Simulation summary

At the r2SCAN+rVV10//rev-vdW-DF2 level, the reaction Ni(tmeda)Cl2* → NiCl2* + tmeda* on Ni-terminated δ-Ni2Si(100) (axes b < a < c) (tmeda: tetramethylethylenediamine) (remark: the same calculation in rev-vdW-DF2 missed its lab check; may be bound too weakly, as this method favours another spin; the path may rise further; only an estimate, as no saddle converged; the top lies below the separated reactants or products) shows a forward activation barrier from the adsorbed reactant of -0.02 eV and an ETS relative to the gas-phase reactant of -2.34 eV. At the ωB97M-V/SMD//B3LYP-D4 with 12 explicit outer waters plus a DLPNO-CCSD(T) correction found without them level, the loss of H⁺ from C3H7NO2 to give C3H6NO2⁻ in water (ligand, in any protonation state: L-alaninate) (remark: the method's mean absolute error on like measurements is 1.0 log units) shows a dissociation constant (pKa, 25 °C) of 10.0. At the r2SCAN-D4//ωB97X-D3(BJ) level, the gas-phase dissociative electron attachment e⁻ + Sn(OH)(dmap) → Sn(dmap) + OH⁻ (dmap: 1-dimethylamino-2-propoxo) (remark: not checked against measurements) shows an Eth (thermochemical, 0 K) of 2.45 eV. According to HSE06 ΔSCF on r2SCAN+rVV10 geometries, a C atom (bonded to 3 H and C; 0.9 Å above the adsorbate-free surface's top heavy atom) of intact adsorbed Si(OEt)4 on bare a-InGaZnO4 (coverage 0.86 per nm²) (remark: not checked against measurements; one small patch, and a learned potential made the glass; at best metastable, as a reacted form is lower) has a core-level C 1s binding-energy shift (relative to C bonded to 3 H and C in gaseous Si(OEt)4) of 0.43 eV. At the HSE06 ΔSCF on r2SCAN geometries level, B_Si–P_Si in 4H-carborundum (4H polytype, charge 0, on the Si site with 4 C at 1.89 to 1.90 Å and the Si site with 4 C at 1.88 to 1.89 Å, atom: P with 4 C at 1.82 to 1.84 Å, part of the defect) (remark: such values missed their lab check, which had only other elements) shows a P 2p binding energy minus that of phosphorus substituting for silicon in charge state +1 of -0.53 eV. At the ωB97X-V level, the product complex of the gas-phase abstraction Ni(tmeda)Cl2 + OH → Ni(CH3N(CH3)CH2CHN(CH3)CH3)Cl2 + H2O (doublet; tmeda: tetramethylethylenediamine) (remark: spin-contaminated) shows a scissile C–H bond distance of 3.88 Å, a Mayer bond order for the carbon–hydrogen bond that undergoes cleavage in the reaction of 0.00, an O-H internuclear distance for the bond formed in going from reactants to products of 0.97 Å and an O-H MBO (bond formed on reaction) of 0.95. At the ωB97M-V//ωB97X-D3(BJ) level, dissociative electron attachment to gas-phase BOBr yielding Br⁻ and BO (remark: not checked against measurements) shows an Eth (thermochemical, 0 K) of 1.19 eV. At the harmonic transition-state theory on rev-vdW-DF2 level, SiH3F(a) → SiH2F(a) + H(a) on the Si-terminated (110) face of Mo5Si3 (remark: this method missed its lab check on barriers; the barrier may be too low, as DFT didn't follow the whole path; it probably has a faster way to split) shows a log₁₀ of the forward rate constant kf (s⁻¹) at 200 °C of 12.8, a log₁₀ of the forward rate constant kf (s⁻¹) at 300 °C of 12.8, a log₁₀ of the forward rate constant kf (s⁻¹) at 400 °C of 12.8, a log10 of the reverse rate coefficient in s⁻¹ per surface site at 300 °C, for unit coverages of the reacting species of 6.7 and a reactive sticking coefficient at 300 °C (log10) of 0.0.